Calculated properties

| Formula | Space group | Case | Functional | Remark | Result |
|---|---|---|---|---|---|
| the reaction Ni(CH2CHCH2)(Cp)* → Ni(CH2CHCH)(Cp)* + H* on Al-terminated Ni2Al3(10-11) | - | - | rev-vdW-DF2 | this method missed its lab check; the barrier may be too low, as DFT didn't follow the whole path | activation barrier from the adsorbed reactant 0.53 eV; energy of the transition state relative to the gas-phase reactant -0.62 eV |
| MgCp2 adsorbed on bare InP(110) | - | adsorbed without dissociation, 0.68/nm² | HSE06-D3//r2SCAN+rVV10 | the same calculation in r2SCAN+rVV10 missed its lab check; partly dissociated, with a bond stretched by over 18% | adsorption energy (negative if bound) -1.47 eV |
| the aqueous oxidation of the Si-H bond of Si(SiH3)2F-H (a cluster model of silicon) by H2O2 with HCl | - | 3 further explicit waters, etchant at 1 mol/L, its parts already together, multistep oxidation | ωB97M-V/C-PCM//B3LYP-D4 | this method missed its lab check | Gibbs energy barrier at 25 °C (largest rise from the reactants or any minimum reached first) 122.9 kJ/mol; log10 of the Eyring rate per bond in s⁻¹ (25 °C, 1 mol/L of preassociated etchant) -8.7 |
| the reaction Mo((CH3)3CN)2(N(CH3)2)2* → Mo((CH3)3CN)2(N(CH3)2)* + N(CH3)2* on Si-terminated Mo3Si(110) | - | - | RPBE//rev-vdW-DF2 | this method puts whole depositions too far uphill | reaction energy (each species adsorbed separately) -1.28 eV |
| polar orthorhombic HfO2 (space group Pca2_1) with 6.25% of the cations replaced by La and 6.25% by P | - | zero stress, single Hf28La2P2O64 SQS, homogeneous polarization switching via the tetragonal phase | DFT (r2SCAN) | not checked against measurements; the polar phase is strongly distorted; the tetragonal structure is no minimum here, so the path may pass by others | switching barrier 49.3 meV per formula unit; energy of the reversed state relative to the start, with the dopants left in place -28.6 meV per formula unit; spontaneous polarization (half the charge switched along c) 34.0 μC/cm² |
| GaMe3 adsorbed on bare diamond(100), with symmetric dimers (2×1) | - | adsorbed without dissociation, 0.99/nm² | RPBE-D3//r2SCAN+rVV10 | the same calculation in r2SCAN+rVV10 missed its lab check; partly dissociated, with a bond stretched by over 18%; at best metastable, as a reacted form is lower in r2SCAN+rVV10 | adsorption energy (negative if bound) -2.49 eV |
| amorphous HfO2 film on amorphous InGa3Zn2O8 | - | O atom (bonded to 1 Ga at 1.79 Å and 2 Zn at 1.93 to 1.94 Å; 2.5 Å from the defect's centre; 0.5 Å into the amorphous InGa3Zn2O8 from the interface) at an O vacancy with added 2 F (charge 0; 2.4 Å into the amorphous InGa3Zn2O8 from the interface) in a stack | PBEsol ΔSCF on HSE06 geometries | atoms' shifts narrowly missed their lab check; one small model of the interface | core-level O 1s binding-energy shift (relative to the mean line inside the amorphous InGa3Zn2O8 without the defect) -0.48 eV; initial-state part of the O 1s shift (relative to the mean line inside the amorphous InGa3Zn2O8 without the defect) -0.60 eV; final-state (screening) part of the O 1s shift (relative to the mean line inside the amorphous InGa3Zn2O8 without the defect) 0.12 eV |
| reaction Si2Cl6* → 2 SiCl3* on Si-terminated tetragonal MoSi2(112) precovered with 1.8 C6H6 per nm² | - | 1.65 nm² surface supercell | optB88-vdW//rev-vdW-DF2 | the same calculation in rev-vdW-DF2 missed its lab check on clean surfaces' barriers; only an estimate, as no saddle converged; further bonds break past the saddle | activation barrier from the adsorbed reactant 1.07 eV; energy of the transition state relative to the gas-phase reactant 0.09 eV |
| yttrium aluminum garnet (Y3Al5O12) | - | chromium-for-yttrium substitution (Cr_Y) | DFT (r2SCAN) | - | distance from the Cr atom to its nearest neighbour, O (charge +2) 1.81 Å; displacement of the Cr atom from the lattice site (charge +2) 0.56 Å |
| the aqueous cleavage of the Si-O bond of SiF3-OZr(OH)3 (a cluster model of a silicate of Zr) by HF2⁻ | - | 3 further explicit waters, etchant at 1 mol/L, associative path | LC-ωPBE-D3(BJ)/SMD//B3LYP-D4 | this method missed its lab check; the metal has fewer neighbors than in many solids, so may react far more easily than its film; the metal may hold too few waters; forms with a further bridge, which can be much lower, were left out | Gibbs energy barrier at 25 °C (largest rise from the reactants or any minimum reached first) 58.9 kJ/mol; log10 of the Eyring rate per bond in s⁻¹ (25 °C, 1 mol/L of etchant) 2.5 |
| lone yttrium atom on a free-standing one-layer 1H-MoSe2 membrane with a small pore of two neighbouring missing Se columns | - | - | r2SCAN+rVV10 | this method missed its lab check; the highest hop lies on one face, not in the crossing | energy relative to the free atom (at the transition state for passing through) -5.34 eV; energy relative to bulk Y (at the transition state for passing through) -1.00 eV; energy relative to an adatom on the pristine sheet (at the transition state for passing through) -3.18 eV |
| IrO2 | P42/mnm | bound P–vacancy pair, with the vacancy on the Ir site,, P at a site neighboring 6 O | DFT (r2SCAN) | - | vibrational energy ħω of P in the fixed host (lowest of three modes) 43 meV; vibrational energy ħω of P in the fixed host (middle of three modes) 53 meV; vibrational energy ħω of P in the fixed host (highest of three modes) 54 meV |
| Nb2O5 glass | - | reaction Nb-O + H2S → Nb-SH + H-O of one molecule with one Nb-O bond, single 3.39 Å bond picked for low TS energy, attacked Nb 5-fold coordinated by O, leaving O 2-fold coordinated by Nb with its other bonds at 113° and 134° to this one | rev-vdW-DF2 on r2SCAN+rVV10 geometries | not checked against measurements; a learned potential made the glass; other bonds change too; the search is unsure in glasses with a metal; counted from a lower form of the glass | energy of the molecule beside the bond before it reacts (relative to the free gas and the empty glass) -0.23 eV |
| a-GaZnO (Ga:Zn = 5:1) | - | O atom (neighbours Ga at 1.86 Å (which has 4 O), Ga at 1.90 Å (3 O), Ga at 1.92 Å (5 O); 3.07 Å from the defect) at an O vacancy holding one H (charge 0; as H on metal; the missing O was bonded to 3 Ga and 1 Zn; nearest metals Ga at 1.6 Å, Ga at 1.9 Å, Ga at 2.0 Å, Zn at 2.6 Å and Ga at 3.5 Å) | DFT (r2SCAN) | a learned potential made the glass; this form is never the stable one in HSE06 | net s spin on the atom (in its PAW sphere) 0.007 electrons; net p spin on the atom (in its PAW sphere) 0.072 electrons |
| TiN(100) surface carrying 2.8 adsorbed sulfur atoms per nm², with no adsorbates beforehand | - | removal of one surface atom as TiS(g), surface unit cell of 0.71 nm² | r2SCAN+rVV10 | not checked against measurements; a rebuilt layer, which a real surface needn't reach; an upper bound | removal energy (at the easiest site found, with any ligands taken from the surface) 7.20 eV |
| (0001)-oriented β-Si3N4 with 6.0 NH2 and 6.0 NH surface species per nm² | - | band of the symmetric Mo-F stretch of F bonded to Mo (mixed with the motion of the slab's own bonds; one mode per cell) at the reacting site after the step N-H* + MoF6 → N-MoF5* + HF, 1.5 nm² supercell | DFT (PBEsol) | other bonds also changed, which the equation doesn't show; the product may have lower forms | mean length of the stretching bonds 1.893 Å |
| pseudomorphic Al0.25Ga0.75N/GaN(0001) | - | Al atom (bonded to 4 N at 1.84 to 2.21 Å; 2.7 Å from the defect's centre; 0.8 Å into the Al0.25Ga0.75N from the interface at the Ga face (0001) of GaN) at an N vacancy (charge +3; 3.5 Å into the Al0.25Ga0.75N from the interface at the Ga face (0001) of GaN) in a stack | HSE06 ΔSCF | atoms' shifts narrowly missed their lab check; one small model of the interface; the alloy is an ordered stand-in; the frozen core made Al's shifts 12% off in test molecules | core-level Al 2p binding-energy shift (relative to the same atom without the defect) 1.56 eV |
| a-InGaO (In:Ga = 1:1) | - | O atom (neighbours Ga at 2.01 Å (which has 5 O), In at 2.16 Å (5 O), In at 2.24 Å (4 O), In at 2.34 Å (6 O); 2.62 Å from the defect) at an O vacancy (charge +2; the missing O was bonded to 2 In and 1 Ga; nearest metals In at 2.3 Å, In at 2.4 Å, Ga at 3.3 Å, In at 3.4 Å and In at 3.6 Å) | LAK on r2SCAN geometries | such values missed their lab check; a learned potential made the glass; the sign means little, as η is near 1 | quadrupole coupling C_Q of ¹⁷O -2.98 MHz; field-gradient asymmetry η 0.77 |
| amorphous InGaZnO4 with 6.9 OH/nm² | - | band of the O-H stretch of OH bonded to Ga (one mode per cell) at the reacting site before the step O-Si(SiCl3)Cl2* + H2O → O-Si(SiCl3)Cl(OH)* + HCl (earlier: Si2Cl6 binds at O-H and loses Cl as HCl; SiCl3 = trichlorosilyl), 1.2 nm² supercell | rev-vdW-DF2 | one small patch, and a learned potential made the glass | mean length of the stretching bonds 0.974 Å |
| bilayer of GaSe-type Ga2SSe (S-Ga-Ga-Se from the bottom) on H-MoTe2 in AbA AccA stacking | - | stacking listed bottom to top, anions in uppercase, layers strained to a common in-plane lattice constant | DFT-LDA | not checked against measurements | energy relative to AbA BaaB stacking 67.85 meV per unit cell; interlayer spacing between the facing atomic planes 3.925 Å; electrostatic potential step (vacuum above minus below) 213.4 mV |
| rutile TiO2 | P42/mnm | vanadium (V, which isn't a vacancy) on Ti's site, net spin 1 μB at charge 0 and 2 μB at charge -1 | DFT (r2SCAN) | depends on the cell's size; this method missed its lab check | transition level above valence band (0/-1) 1.74 eV; transition level below conduction band (0/-1) 0.48 eV |
| a-InZnO (In:Zn = 5:1) | - | In atom (neighbours O at 2.07, 2.13, 2.18 and 2.19 Å; H at 1.86 Å; nearest metal In at 3.18 Å; 1.86 Å from the defect) at an O vacancy holding two H (charge +2; as one H on metal and a hydroxyl; the missing O was bonded to 3 In; nearest metals In at 2.0 Å, In at 2.1 Å, In at 2.3 Å, Zn at 3.4 Å and In at 3.6 Å) | HSE06 ΔSCF on r2SCAN geometries | not checked against measurements; a learned potential made the glass; without the cell's charged background, about 0.2 eV higher per unit of positive charge | core-level In 3d binding-energy shift (relative to its element's mean in the defect-free film) 0.56 eV |
| unsupported ultrathin film of rutile-phase SnO2 (P42/mnm) consisting of 6 cation planes parallel to (110) | - | 2×1 supercell, non-passivated, 2 Al_Sn and 1 V_O in each 43 Å² cell, dopants placed in the outermost cation layer | one-shot HSE06 on r2SCAN+rVV10 orbitals and geometries | not checked against measurements; the k-mesh can miss a band edge | ionisation energy (face near the dopants) 8.68 eV; ionisation energy (far face) 8.62 eV; electron affinity (face near the dopants) 6.24 eV; electron affinity (far face) 6.19 eV; calculated band gap (counting any surface states) 2.44 eV |
| Si dangling-bond defect with one Si-O and two Si-Si back bonds near the interface between the HfO2/SiO2 gate dielectric and Si(001) (model 2) | - | 0.5 Å into the Si from interface 1, the upper (001) face of Si against SiO2, total charge 0, reaction: Si• + NH3 → Si-NH2 + H | DFT (r2SCAN) | one path at one site in one model; the bonds that change differ from those named; the released atom ends up bonded, not free; only H's modes are counted; not checked against measurements | zero-point correction to the forward barrier (with hydrogen) -0.220 eV; zero-point correction to the forward barrier (with deuterium) -0.155 eV; zero-point correction to the reverse barrier (with hydrogen) -0.094 eV; zero-point correction to the reverse barrier (with deuterium) -0.067 eV; zero-point correction to the reaction energy (with hydrogen) -0.125 eV; zero-point correction to the reaction energy (with deuterium) -0.089 eV |